DFT results

Compound & Symmetry & System & experiment & Functional & Remark & Result \\
\hline
GeIrNb & Pnma & +1.5% equibiaxial strain in (001) & - & DFT (PBE) & - & density of electronic states g(E) within roughly 0.4 eV on either side of the Fermi level 0.504 states/eV per atom; E(ε) − E(0) 7.407 meV per atom; average in-plane stress (σxx + σyy)/2 (tensile > 0) 5.067 GPa \\
Al2Co & P-3m1 & - & - & DFT (r2SCAN) & - & density of electronic states g(E) within roughly 0.2 eV on either side of the Fermi level 0.446 states/eV per atom; spin polarization near EF -22.32 %; maximum local spin moment 0.999 μB \\
AlInO4Zn & Imma & [100], [001] shear strain component = +2.25% & - & DFT (r2SCAN) & - & calculated Eg^dir 2.767 eV \\
Ge2PbSi & P3m1 & +0.8% equibiaxial strain in (0001) & - & DFT (r2SCAN) & - & density of electronic states g(E) within roughly 0.4 eV on either side of the Fermi level 0.138 states/eV per atom \\
CoNi3Si4 & R3 & +2% equibiaxial strain in (0001) & - & DFT (PBE) & - & volume per atom 11.5 A^3/atom \\
NaTiAs & P4/nmm & - & - & revPBE & - & density of electronic states g(E) within roughly 0.2 eV on either side of the Fermi level 0.900 states/eV per atom \\
ZrSiN2O & Cc & - & - & rev-vdW-DF2 & - & effective mass of electrons 2.44 m₀ \\
AlNTi2 & P63/mmc & -2.4% equibiaxial strain in (0001) & unstrained AlNTi2 (MAX phase, P63/mmc): band gap 0 eV (a metal, no gap) & DFT (PBE) & - & calculated E_gap 0.00 eV \\
SrH2 & Fm-3m & - & - & GW (G0W0 from LDA) & - & calculated E_gap 2.65 eV \\
PtSi4 & P4/nbm & -4.5% uniaxial strain along [100] & - & MACE-MPA-0 (machine-learned potential) & - & volume per atom 15.2 A^3/atom \\
AlCo6Mo & P-6m2 & - & - & SevenNet-l3i5 (machine-learned potential) & without LO-TO splitting & highest phonon wavenumber at q = 0 (without LO–TO splitting) 361 1/cm \\
B2 MgSc & - & +2% uniaxial deformation along [110], cell otherwise fixed & - & PET-MAD-S 1.6 (machine-learned potential) & without LO-TO splitting & highest phonon wavenumber at q = 0 (without LO–TO splitting) 277 1/cm \\
O12ReW3 & Cm & at a pressure of 5 GPa & - & DFT (r2SCAN) & - & volume per atom 13.5 A^3/atom \\
CsSr2AsI2 & P-6m2 & - & - & DFT (PBEsol) & doubtful & static dielectric constant 10.2 \\
γ-silicon nitride & Fd-3m & -0.75% equibiaxial strain in (001) & unstrained Si3N4 (γ, spinel, Fd-3m): band gap 5.05 eV & DFT-LDA & - & calculated Eg^dir 3.218 eV \\
L12 Co3Ta & Pm-3m & +1.5% equibiaxial strain in (110) & - & DFT (PBEsol) & - & density of electronic states g(E) within roughly 0.2 eV on either side of the Fermi level 1.018 states/eV per atom; avg. Fermi velocity vF 2.476 10⁵ m/s; E(ε) − E(0) 8.653 meV per atom; average in-plane stress (σxx + σyy)/2 (tensile > 0) 7.978 GPa \\
lead selenide & - & two-dimensional crystal, +2.4% equibiaxial in-plane strain & - & PET-OMAD-S (machine-learned potential) & without LO-TO splitting & highest phonon wavenumber at q = 0 (without LO–TO splitting) 171 1/cm \\
MoNiSi & F-43m & - & - & MACE-MPA-0 (machine-learned potential) & - & incompressibility 196 GPa \\
Nb3O8W & Pmmm & - & - & PET-OMat-S (machine-learned potential) & - & volume per atom 12.3 A^3/atom \\
CaCuV4O12 & P-1 & -1.5% biaxial strain in the (001) plane & - & DFT (PBE) & - & magnetic moment 0.06 μ_B/atom \\
B2 FeCo & Pm-3m & - & ordered moment 3 μB (B2, for Fe, ordered alloy, approximate value, polarised neutron diffraction) & DFT-LDA & - & density of electronic states g(E) within roughly 0.2 eV on either side of the Fermi level 0.835 states/eV per atom; spin polarization near EF -68.46 %; maximum local spin moment 2.565 μB \\
ScCu2AlO4 & C2/m & +1.5% biaxial strain in the (001) plane, other dimensions held & - & DFT (PBEsol) & - & average in-plane stress (σxx + σyy)/2 (tensile > 0) 6.114 GPa \\
spinel CdIn2Se4 & Fd-3m & - & CdIn2Se4 (tetragonal pseudocubic, P-42m): density 5.54 g/cm³ & DFT (PBE) & - & calculated density 5.631 g/cm3; avg. NN distance rNN 2.724 Å; unit-cell edge length a 11.58 Å; Se-site bond length averaged over the 4 nearest neighbours 2.766 Å \\
B7N8Sc & Cmm2 & - & - & PBE+D3(BJ) & - & mh* (harmonic average over directions) 1.951 m₀ \\
MgO4SiZn & C2/m & ε_[010] = -1%, uniaxial & - & DFT (r2SCAN) & doubtful & mh* (harmonic average over directions) 3.236 m₀ \\
O3TiY & Pm-3m & - & - & DFT (r2SCAN) & - & formation energy per atom -3.26 eV per atom \\
TaNi2 & I4/mmm & at 5 GPa & - & WC & - & density of electronic states g(E) within roughly 0.2 eV on either side of the Fermi level 0.439 states/eV per atom; avg. Fermi velocity vF 4.196 10⁵ m/s \\
In2SSe & P-6m2 & - & - & SevenNet-l3i5+D3(BJ) (machine-learned potential) & - & incompressibility 34 GPa \\
L12 NbZn3 & - & - & - & DFT (PBEsol) & - & elastic modulus C44 101.8 GPa; Poisson's ratio (Voigt–Reuss–Hill average) 0.256; longitudinal acoustic velocity (polycrystalline average) 5.508 km/s; polycrystalline shear wave velocity 3.156 km/s; θD from elastic constants 427.6 K \\
CMo3N5Ti3 & P3m1 & - & - & MACE-MPA-0 (machine-learned potential) & without LO-TO splitting & highest phonon wavenumber at q = 0 (without LO–TO splitting) 602 1/cm \\
MnP-type palladium monogermanide & Pnma & [100], [001] shear strain component = +1.2% & - & DFT (PBE) & - & avg. NN distance rNN 2.522 Å; minimum first-shell distance around Pd 2.511 Å; first-shell Pd bond distance (max.) 3.044 Å \\
Al8S3Se3Te2 & P3m1 & - & - & optB88-vdW & - & calculated E_gap 0.52 eV \\